| formula | space group | system | theory | result |
|---|---|---|---|---|
| C₁₀H₈As₃O₆V | C2 | - | r2SCAN+D3(BJ) | cell volume per atom 12.9 Å3/atom |
| ZnAl₂O₄ spinel | Fd3̄m | sheared by +4.5% between the [001] and [110] axes | r²SCAN | hole eff. mass (directional harmonic avg.) 0.921 mₑ; strain energy per atom 8.958 meV/atom; stress in shear 6.744 GPa |
| Zn2HgSe2Te | Cm | - | WC | hole eff. mass (directional harmonic avg.) 0.117 mₑ |
| In₅Ga₃Bi₈ | C2/m | - | PBEsol | N(E) within ~0.4 eV of E_F 0.543 states/eV per atom; Hill shear modulus 13.39 GPa; polycrystalline Young's modulus (Hill) 36.96 GPa; Poisson's ratio (Hill) 0.380; longitudinal wave speed c_L in a polycrystal 2.766 km/s; polycrystalline transverse sound velocity 1.216 km/s |